Computed values

gaseous Fe(CO)3(PF3), name: tricarbonyl(trifluorophosphine)iron by ωB97M-V//ωB97X-D3(BJ) (remark: a ground state's spin is unsure) → root-mean-square radius of the orbital emptied by vertical ionization 1.5 Å